Simulation summary

r2SCAN with half a core hole run on InGaZnO4 (amorphous, quench rate = 270 K/ps), O atom (neighbours Zn at 1.84 Å (which has 3 O), Ga at 1.89 Å (5 O), Zn at 1.92 Å (4 O)), defect-free, melt-quenched sample 2, broadened by 1 eV, energy scale aligned to the experimental peak of ZnO (remark: such values missed their lab check; a learned potential made the glass) finished: O K-edge onset energy (σ = 0.25 Mb) = 531.79 eV, E_centroid (O K-edge XAS, 528–548 eV) = 539.47 eV, energy position of peak 1 of 4 in the O K-edge X-ray absorption near-edge structure = 534.9 eV, energy of the 2nd of 4 maxima in the oxygen K-edge X-ray absorption spectrum = 541.4 eV, photon energy at the 3rd of 4 O K-edge absorption maxima = 542.9 eV, location of the 4th of 4 maxima in the O K-edge absorption cross-section = 545.3 eV